Computed values

- BeAg2IBr3 (space group Cm): r²SCAN calculated bandgap 2.95 eV